compound & space group & method & calculated energy gap [eV] \\
\hline
InTaO4 & C2/m & hybrid DFT (HSE06) & 5.19 \\
La6Te3SeS2 & C2/m, No. 12 & hybrid DFT (HSE06) & 0.00 \\